Computed values

compound	symmetry	functional	highest zone-centre vibration of the computed cell [cm⁻¹]
Al₂O₆ScY	Imm2	SevenNet-l3i5 (machine-learned potential)	724.8